[DFT (r2SCAN)] YGe₂ in C2/m: minimum pair distance r_min around Y sites = 2.972 Å